First-principles data

Task: estimate the r²SCAN result for NbV2Mn3 [P4/mmm].
Answer: average Bader volume of Nb 17.2 Å³, average Bader volume of V 11.6 Å³ and average Bader volume of Mn 14.8 Å³

Q: What does r²SCAN give for Sc3 Y1 [P63/mmc]?
A: The average Bader volume of Y is 24.9 Å³ and the average Bader volume of Sc is 27.4 Å³.

Q: What does r²SCAN give for La2 Mn1 Rh1 Si4 [Amm2]?
A: The average Bader volume of La is 21.2 Å³, the average Bader volume of Mn is 13.1 Å³, the average Bader volume of Rh is 20.4 Å³ and the average Bader volume of Si is 19.3 Å³.

Task: estimate the r²SCAN+rVV10 result for C11H14N4 [P-1].
Answer: average Bader volume of C 9.6 Å³, average Bader volume of H 6.1 Å³ and average Bader volume of N 13.2 Å³

Q: What does r²SCAN+rVV10 give for As1 Sr1 [P-62m]?
A: The average Bader volume of Sr is 21.0 Å³ and the average Bader volume of As is 40.1 Å³.

Q: What does r²SCAN give for Rh3 Sc2 Sn1 [P-3m1]?
A: The average Bader volume of Sc is 9.8 Å³, the average Bader volume of Rh is 20.4 Å³ and the average Bader volume of Sn is 17.7 Å³.

Task: estimate the r²SCAN+U result for Ba2 Ca1 Cu3 O6 [P4/mmm].
Answer: average Bader volume of Ba 23.5 Å³, average Bader volume of Ca 11.0 Å³, average Bader volume of Cu 14.2 Å³ and average Bader volume of O 13.0 Å³

Q: What does r²SCAN give for Y4CoGa12 [Im-3m]?
A: The average Bader volume of Y is 15.3 Å³, the average Bader volume of Co is 15.0 Å³ and the average Bader volume of Ga is 19.4 Å³.

Task: estimate the r²SCAN+rVV10 result for Cl8 Cs1 Hg2 V1 [P-1].
Answer: average Bader volume of Cs 38.2 Å³, average Bader volume of Hg 21.2 Å³, average Bader volume of V 9.2 Å³ and average Bader volume of Cl 29.8 Å³

Q: What does r²SCAN give for Br3 O10 Se2 Y5 [C2/m]?
A: The average Bader volume of Y is 12.9 Å³, the average Bader volume of Se is 14.6 Å³, the average Bader volume of Br is 34.8 Å³ and the average Bader volume of O is 13.7 Å³.

Task: estimate the r²SCAN+rVV10 result for Ca1 Cd2 Rb2 S4 [C2/m].
Answer: average Bader volume of Rb 28.0 Å³, average Bader volume of Ca 13.6 Å³, average Bader volume of Cd 19.1 Å³ and average Bader volume of S 33.3 Å³

Q: What does r²SCAN give for La4Pd [I4/m]?
A: The average Bader volume of La is 33.4 Å³ and the average Bader volume of Pd is 31.7 Å³.